Simulation summary

- Cr3C2 (Cmcm): WC density of electronic states g(E) within roughly 0.4 eV on either side of the Fermi level 0.772 states/eV per atom
- (010)-oriented Ga2SSeTe surface (No. 9), 13.7 Å thick: PBEsol valence band maximum below the vacuum level 5.37 eV
- Sc4Zr5 (I4/mmm), (100) surface, 9.5 Å film: PET-MAD-S 1.6 (machine-learned potential) surface energy per unit area 1.64 J/m2
- SnBaO2 (No. 59): r2SCAN formation energy from the elements -2.13 eV/atom
- CaMnCl4 (P2/m), sheet, 1 layer: r2SCAN maximum atom-resolved spin moment 4.580 μ_B
- vacancy-ordered double perovskite Rb2ZrCl6 (Fm-3m), (111) surface, 5.8 Å film: BEEF-vdW valence band maximum below the vacuum level 7.30 eV
- TaY3O7 (No. 2), N-for-O substitution (site 1 of 7), on 1 of 28 sublattice sites: PBEsol theoretical energy of the lowest unoccupied state relative to the highest occupied state 0.684 eV
- Au2PtIrBa6 (No. 146): PET-MAD-S 1.6 (machine-learned potential) Voigt–Reuss–Hill shear modulus 10.07 GPa, E_VRH 26.96 GPa, C11 38.12 GPa, C12 21.58 GPa, C13 23.37 GPa, C33 38.80 GPa